Calculated properties

We ran PBEsol on HSE06 geometries on a C_O-Sr_Hf pair in monoclinic hafnium oxide (P2_1/c, no. 14) (charge -1, spin 1/2, on the O site with 3 Hf at a mean 2.08 Å, about C1 symmetry, nucleus: Hf with 7 O at 2.05 to 2.21 Å, 3.04 Å from the atom with the most spin) (remark: the isotropic part lacks core polarization) and found that its ¹⁷⁷Hf Fermi contact hyperfine interaction is 12.0 MHz and its ¹⁷⁷Hf dipolar HFC A_dip (A∥ = A_iso + 2A_dip) is 0.97 MHz.
When C out-diffusion at the Al/Rh-terminated RhAl(110) surface (1.3 C atoms/nm², from its most stable site 2.15 to 4.3 Å deep to that up to 2.15 Å deep) is calculated with BEEF-vdW on rescaled rev-vdW-DF2 geometries (remark: not checked against measurements; not the effective barrier, as the route passes a lower minimum that would trap the atom), the transition-state energy relative to the initial state, excluding zero-point energy is 0.75 eV.
When antimony telluride (R-3m, no. 166) (tetradymite structure, in tension along [2-1-10], other stresses relaxed) is calculated with r2SCAN+rVV10, the length of the most stretched Sb–Te bond at 0% tensile strain is 3.172 Å, the length of the most stretched Sb–Te bond at 1% tensile strain is 3.176 Å, the length of the most stretched Sb–Te bond at 2.5% tensile strain is 3.182 Å and the length of the most stretched Sb–Te bond at 5% tensile strain is 3.196 Å.
When the aqueous reaction HF + H16GeOSi9 (SMILES [OH][Ge]12[SiH2][SiH]3[SiH2][SiH]([SiH2][SiH]([SiH2]3)[SiH2]1)[SiH2]2) → H17FGeOSi9 (SMILES [OH][Ge]1([F])[SiH2][SiH]2[SiH2][SiH]([SiH3])[SiH2][SiH]([SiH2]2)[SiH2]1) (undissociated molecules at 1 mol/L in pure water, no explicit solvent) is calculated with ωB97M-V/SMD//B3LYP-D4 (remark: checked against only a few measurements; the continuum hydrates HF too weakly), the Gibbs free energy of reaction at 25 °C is -18.0 kJ/mol and the electronic reaction energy is -45.4 kJ/mol.
We ran LAK on r2SCAN geometries on an O atom (bonded to 4 Zn; 3.59 Å from the defect) at an O vacancy (charge 0; the missing O was bonded to 1 Ga and 3 Zn; nearest metals Zn at 1.2 Å, Ga at 1.9 Å, Zn at 2.3 Å, Zn at 2.6 Å and Zn at 3.6 Å) in amorphous mixed oxide of indium, gallium and zinc in the atomic proportions 2:1:2 (remark: such values missed their lab check; a learned potential made the glass) and found that its NQCC C_Q for ¹⁷O is -1.97 MHz.
When gaseous Co(CO)(NO)(py) (name: carbonyl(nitrosyl)(pyridine)cobalt) is calculated with G0W0@ωB97X-D3(BJ)//ωB97X-D3(BJ) (remark: not checked against measurements; spin-contaminated), the binding energy of occupied level 19 counted down from the HOMO, degenerate levels counted once is 14.5 eV, the binding energy of occupied level 20 counted down from the HOMO, degenerate levels counted once is 14.5 eV, the binding energy of occupied level 21 counted down from the HOMO, degenerate levels counted once is 14.8 eV, the binding energy of occupied level 22 counted down from the HOMO, degenerate levels counted once is 15.0 eV, the binding energy of occupied level 23 counted down from the HOMO, degenerate levels counted once is 15.0 eV and the binding energy of occupied level 24 counted down from the HOMO, degenerate levels counted once is 15.1 eV.
When anatase TiO2 (I41/amd) with W on 3.12% of the Ti sites (9.1×10²⁰ cm⁻³) (periodic array of neutral dopants, at the undoped r2SCAN lattice, no spin-orbit coupling) is calculated with r²SCAN (remark: not checked against measurements), the avg. energy of the W d level in the CB (vs. VBM) is 3.38 eV, the minimum energy E_min of the W d-derived band in the CB (vs. VBM) is 3.34 eV, the energy above the valence band edge of the top of the W d level in the conduction band is 3.42 eV, the proportion of states occupied in the conduction-band W d level is 0.0 % and the proportion of the tungsten d level in the conduction band residing on tungsten is 28 %.
We ran r2SCAN+rVV10 on the Ru monomer at an A step (square microfacet) on Pd(111) (remark: the adatom is metastable, as it's lower once it enters or rearranges the surface; the slab's magnetism may be an artefact) and found that its E(step foot) − E(terrace) is -1.145 eV.
When atomic Cl adsorbed on Ni/Si-terminated NiSi(111) precovered with 5.2 CH3 per nm² (1.16 nm² cell) is calculated with r2SCAN+rVV10//rev-vdW-DF2 (remark: the same calculation in rev-vdW-DF2 missed its lab check on clean surfaces), the energy of adsorption (negative = exothermic) is -3.14 eV and the shift in adsorption energy vs. the clean surface (positive if weaker) is 0.84 eV.
We ran r2SCAN ΔSCF on HSE06 geometries on an O atom (bonded to 1 In at 2.07 Å, 1 Hf at 2.07 Å and 2 Zn at 2.18 to 2.25 Å; bonded to the added Hf; 2.5 Å into the amorphous InGaZnO4 from the interface) at Hf on Ga's site with added H (charge +2; 2.3 Å into the amorphous InGaZnO4 from the interface) in a stack of amorphous InGaZnO4 with an amorphous HfO2 overlayer (remark: atoms' shifts narrowly missed their lab check; one small model of the interface; includes a wider rearrangement of the stack) and found that its O 1s binding energy shift with respect to the same atom without the defect is 0.79 eV.
When gaseous SnMe3(NiPr2) (name: (diisopropylamido)trimethyltin) is calculated with G0W0@ωB97X-D3(BJ)//ωB97X-D3(BJ), the binding energy of occupied level 1 counted down from the HOMO, degenerate levels counted once is 7.6 eV.
When Zn migration by the vacancy mechanism in NbN (P-6m2) (on N's site, paired with a vacancy of N, rich limits set by the pure elements or spontaneous vacancies, ignoring other compounds) is calculated with optB86b-vdW on r2SCAN geometries (remark: the same calculation in r2SCAN missed its lab check; diffusion in real samples may be far faster), the activation energy of diffusion with equilibrium vacancies, Nb-rich is 4.21 eV and the activation energy of diffusion with equilibrium vacancies, N-rich is 6.88 eV.
When the reaction Si-H* + Ti(C5Me5)(OMe)3 → Si-Ti(C5Me5)(OMe)2* + MeOH (ligand exchange on a hydrogen-ended surface) on Si(100)-(2×1), with one H on each dimer atom (1.18 nm² cell) is calculated with r2SCAN+rVV10 (remark: the saddle may be that of another motion), the ZPE contribution to E_a (from the adsorbed state) is 0.06 eV and the ZPE contribution to the barrier height measured from the separated reactants is 0.07 eV.
We ran transition-state theory on r2SCAN+rVV10 on the reaction O-SiH3* + Me2NNH2 → O-SiH2(NHNMe2)* + H2 (co-reactant's ligand exchange; following O-H* + SiH3(NiPr2) → O-SiH3* + HNiPr2; the grafted Si is bonded to one O of the surface) on α-cristobalite SiO2(101) surface with 4.9 single silanol groups/nm² (1.63 nm² cell) (remark: this method missed its lab check on barriers) and found that its log10 k for the surface reaction of the adsorbed reactant (k in s⁻¹, 300 °C) is -0.3 and its log10 k for the surface reaction of the adsorbed reactant (k in s⁻¹, 400 °C) is 1.4.
When a Zn atom (bonded to 4 O at 1.92 to 1.96 Å) in amorphous gallium zinc oxide with an atomic Ga:Zn ratio of 2:1 (defect-free, quenched sample 7) is calculated with r²SCAN (remark: such values missed their lab check; a learned potential made the glass), the ⁶⁷Zn NQCC (C_Q) is 24.8 MHz and the EFG tensor asymmetry is 0.28.
We ran r2SCAN+rVV10//rev-vdW-DF2 on the reaction HfH(NH2)(Cp)* → HfH(NH2)* + (Cp)* on Hf/N-terminated HfN(100) (remark: this method puts whole depositions too far uphill) and found that its reaction energy with each species adsorbed separately is 0.89 eV.
We ran harmonic transition-state theory on r2SCAN+rVV10//rev-vdW-DF2 on the reaction CH3CH(CH3)OH* → CH3CH(CH2)OH* + H* on Rh(111) precovered with 6.0 Cl per nm² (1.01 nm² cell) (remark: the same calculation in rev-vdW-DF2 missed its lab check on clean surfaces' barriers; the slab's lower magnetic state isn't used; may be too fast, as any rise to the separated fragments isn't counted) and found that its log10 k_f(200 °C) in s⁻¹ is 4.2, its log10 k_f(300 °C) in s⁻¹ is 5.5 and its log10 k_f(400 °C) in s⁻¹ is 6.4.
We ran RPBE//rev-vdW-DF2 on atomic F adsorbed on Ru/Si-terminated CsCl-type RuSi(110) precovered with 14.4 Si per nm² (0.97 nm² cell) (remark: the same calculation in rev-vdW-DF2 missed its lab check on clean surfaces; the surface itself rearranges) and found that its energy of adsorption (negative = exothermic) is -4.94 eV and its shift in adsorption energy vs. the clean surface (positive if weaker) is -0.63 eV.
We ran LAK on r2SCAN geometries on an O atom (bonded to 3 Ga; 3.75 Å from the defect) at interstitial H (charge -1; as H on metal; nearest metals Ga at 1.5 Å, Ga at 2.4 Å, Ga at 3.1 Å, Ga at 3.2 Å and Ga at 3.3 Å) in amorphous Ga2O3 (remark: such values missed their lab check; a learned potential made the glass; usually not the lowest form at this charge) and found that its NQCC C_Q for ¹⁷O is 4.93 MHz.
We ran r2SCAN+rVV10 on the band of the antisymmetric Si-C stretch of CH3 bonded to Si (mixed with the rock of CH3 bonded to Si; 2 modes per cell) at the reacting site after the step O-H* + SiMe3(NMe2) → O-SiMe3* + HNMe2 on hydroxylated hexagonal La2O3(0001) at a coverage of 10.0 OH per nm² (1.2 nm² cell) (remark: such values missed their lab check in r2SCAN+rVV10; one of several forms of this termination; the product may have lower forms) and found that its intensity-weighted average harmonic wavenumber is 670 cm^-1 and its vibrational wavenumber in the harmonic approximation with hydrogen exchanged for deuterium is 550 cm^-1.
We ran rev-vdW-DF2 on *N2O → *N2 + *O on PF3*-precovered Ru(0001), 2.9 PF3* nm⁻² (1.02 nm² cell) (remark: this method missed its lab check on clean surfaces' barriers) and found that its activation energy from the adsorbed reactant is 0.10 eV, its activation energy of the reverse reaction from the separately adsorbed products is 2.97 eV, its energy of the activated complex relative to the reactant in the gas phase is -1.08 eV and its difference in gas-referenced transition-state energy between the covered and clean surfaces (covered − clean) is 0.13 eV.
When the reaction Ca-O + H2 → Ca-H + H-O of one molecule with one Ca-O bond in CaMgSi2O6 (amorphous) (at one 2.31 Å bond picked for a low transition state, with the attacked Ca bonded to 6 O, and the leaving O to 1 Si and 2 Ca at angles of 108° and 132° to the bond) is calculated with transition-state theory on r2SCAN+rVV10 (remark: not checked against measurements; a learned potential made the glass; other bonds change too; may be several orders of magnitude too high; the search is unsure in glasses with a metal; the attacked bond doesn't fully break; no tunnelling or back reaction), the log₁₀ k (k in s⁻¹, from the reactant complex, 25 °C) is -3.3 and the reaction rate per bond at 25 °C in equilibrium with a gas reservoir at 1 bar (log10 of the value in s⁻¹) is -10.3.
We ran LAK on r2SCAN geometries on an O atom (bonded to 4 In; 2.95 Å from the defect) at an O vacancy with one H 2.5 Å away (charge -1; as H on metal; the missing O was bonded to 4 In; the metals nearest to the vacant site are In at 1.6 Å, In at 1.9 Å, In at 2.4 Å, In at 2.6 Å and Zn at 3.6 Å) in amorphous indium zinc oxide with an atomic In:Zn ratio of 2:1 (remark: such values missed their lab check; a learned potential made the glass; it may ionize in a larger cell; metals trap two of the electrons, and in HSE06 such forms are almost never as stable as charge +1) and found that its NQCC C_Q for ¹⁷O is -2.39 MHz.
We ran HSE on a Ge_Zr-Y_Zr pair in monoclinic zirconia (charge 0, spin 1/2, about C1 symmetry, nucleus: Zr with 7 O at 2.02 to 2.36 Å, 2.12 Å from the atom with the most spin) (remark: a lower, rearranged state exists; the isotropic part is numerically unsure by about 3 MHz; the isotropic part lacks core polarization) and found that its isotropic hyperfine parameter a for zirconium-91 is 14.9 MHz.
When a surface Ti atom (bonded to 5 N, and to N of the adsorbate; 0.4 Å above the adsorbate-free surface's top heavy atom) beside intact adsorbed NH on bare TiN(100) (coverage 0.86 per nm²) is calculated with r2SCAN ΔSCF on r2SCAN+rVV10 geometries (remark: its lab check passed, but had no case like this; its calibration, in a metal, may not carry over; a bond of the surface opens), the Ti 2p3/2 BE (vs. E_F, one-point calibration to experiment) is 455.10 eV.
We ran r²SCAN on Ge on Al's site next to Hf on Al's site in α-Al2O3 (R-3c) (in its lowest form at each charge) (remark: not checked against measurements) and found that its relaxation volume for q = -1, E_F at the VBM is 23.3 Å^3 and its relaxation volume for q = -1, E_F at the CBM is 15.4 Å^3.
We ran DLPNO-CCSD(T)/CBS//B3LYP-D4 plus ωB97M-V/SMD solvation on H3PO4-mediated Si–O bond cleavage of Si(OH)3-OH in water (no further explicit waters, etchant at 1 mol/L, associative path) (remark: this method missed its lab check) and found that its ΔG of the reactant complex vs. separated reactants (25 °C) is 15.6 kJ/mol, its Gibbs free energy of the first transition state (Si-O bond formation and H transfer) relative to the separated reactants at 25 °C is 65.1 kJ/mol, its Gibbs free energy of the first intermediate (adduct) relative to the separated reactants at 25 °C is 35.7 kJ/mol, its Gibbs free energy change from the separated reactants to the second intermediate, an adduct, at 25 °C is 33.4 kJ/mol, its Gibbs free energy of TS2 (Si–O bond cleavage) relative to the separated reactants at 25 °C is 35.3 kJ/mol and its Gibbs free energy of the product complex relative to the separated reactants at 25 °C is 3.1 kJ/mol.
When the reaction of SiH2I2 with H2O2 to form SiH2IOOH and HI in the gas phase is calculated with transition-state theory with Eckart tunneling on ωB97M-V//ωB97X-D3(BJ) (remark: this method missed its lab check on rates; part of the path wasn't followed, so the barrier may be higher), the base-10 logarithm of the high-pressure-limit probability of reaction per collision at 100 °C is -12.8, the base-10 logarithm of the high-pressure-limit probability of reaction per collision at 200 °C is -11.1, the base-10 logarithm of the high-pressure-limit probability of reaction per collision at 300 °C is -10.0 and the base-10 logarithm of the high-pressure-limit probability of reaction per collision at 400 °C is -9.2.
We ran LAK on r2SCAN geometries on an O atom (bonded to 2 Ga and 1 Zn; 3.35 Å from the defect) at an O vacancy (charge +2; the missing O was bonded to 2 In and 1 Ga; nearest metals In at 2.2 Å, Ga at 2.8 Å, In at 3.0 Å, Zn at 3.2 Å and Ga at 3.3 Å) in amorphous mixed oxide of indium, gallium and zinc in the atomic proportions 1:3:2 (remark: such values missed their lab check; a learned potential made the glass) and found that its NQCC C_Q for ¹⁷O is 4.77 MHz.
When a Be_Ga-v_Ga pair in wurtzite gallium nitride (charge -1, spin 3/2, about C1 symmetry, nucleus: Ga with 4 N at 1.93 to 1.96 Å, 4.75 Å from the atom with the most spin) is calculated with DD-PBE0 on HSE06 geometries (remark: the isotropic part lacks core polarization), the Fermi contact term for ⁶⁹Ga is -30.7 MHz and the ⁶⁹Ga anisotropic hyperfine parameter b (A∥ = a + 2b) is 0.34 MHz.
When the gas-phase conversion of W(CH3)6 to W(SiH3)(CH3)5 via silylation by SiH4 with release of CH4 is calculated with CCSD(T)//ωB97X-D3(BJ) (remark: not checked against measurements), the ΔH_r(T = 298 K) is -55.2 kJ/mol.
When an O atom (neighbours Zn at 1.89 Å (which has 3 O), Zn at 1.94 Å (4 O), Zn at 1.98 Å (4 O), Zn at 2.00 Å (4 O); 3.04 Å from the defect) at an O vacancy (charge +2; the missing O was bonded to 1 In and 3 Zn; nearest metals Zn at 2.4 Å, Zn at 2.5 Å, Zn at 2.7 Å, Zn at 3.1 Å and In at 3.1 Å) in amorphous indium zinc oxide with an atomic In:Zn ratio of 1:5 (1 eV broadening, energy scale calibrated to ZnO's measured peak) is calculated with r2SCAN with a full core hole (remark: not checked against measurements; a learned potential made the glass; includes a lasting rearrangement of the glass), the maximum cross-section σ_max of the 1st of 2 O K-edge absorption peaks is 0.69 Mb and the O K-edge XAS peak cross-section (peak 2 of 2) is 1.07 Mb.